Computed values

Si(100) 2×1 with both atoms of every dimer bearing one Cl, etch step (*O)2(*SiCl)SiCl + HCl(g) → (*O)2SiCl2 + *SiHCl (HCl breaking the Si-Si dimer bond; O inserted in two of its back bonds), cell area 1.18 nm²; r²SCAN+rVV10; silicon-chlorine distance in the transition-state geometry, for the bond that forms: 2.78 angstrom; silicon-hydrogen distance in the transition-state geometry, for the bond that forms: 1.82 angstrom; Cl-H separation at the saddle point (bond broken in the reaction): 1.69 angstrom; Si···Si separation in the transition state, a bond that is broken: 2.85 angstrom; lower-bound estimate of the imaginary harmonic frequency at the transition state: 759 cm⁻¹